{"compound": "K2RbBiF6", "space_group": "R3, no. 146", "system": "+1% (11-20) biaxial strain", "method": "r2SCAN+D3(BJ)-ATM", "mean electronic dielectric constant ε_∞": 2.101, "directionally averaged long-wavelength refractive index": 1.450}